At the rev-vdW-DF2 level, NiZnO2 (space group R-3m) (on the lattice of SnZnO2) shows a DOS within ~0.2 eV of EF of 0.497 states/eV per atom, a near-EF spin polarization of -74.49 % and a maximum site-projected spin moment of 1.461 Bohr magnetons.
At the PBEsol level, rocksalt titanium mononitride (space group Fm3̄m) (uniaxial [111] strain of -0.75%) shows a DOS within ~0.2 eV of EF of 0.402 states/eV per atom, an average Fermi velocity of 7.311 10⁵ m/s, an E(ε) − E(0) of 0.697 meV atom⁻¹ and a tension-positive uniaxial stress of -3.257 GPa.
At the vdW-DF-C09 level, W₄TaHf (space group F4̄3m) (cell parameters taken from HfZrW₄) shows a DOS within ~0.2 eV of EF of 0.471 states/eV per atom.
According to WC, MnTe (manganese(II) telluride) (space group P6₃/mmc) ((0001) in-plane biaxial strain of +2%) (remark: doubtful) has a DOS within ~0.2 eV of EF of 0.386 states/eV per atom.